{"compound": "gaseous SeCl2⁻", "system": "doublet, anion of: selenium dichloride", "method": "ωB97X-D3(BJ)", "harmonic vibrational frequency of mode 1 of 3 (ascending order) [1/cm]": 63, "harmonic vibrational frequency of mode 2 of 3 (ascending order) [1/cm]": 203, "harmonic vibrational frequency of mode 3 of 3 (ascending order) [1/cm]": 276}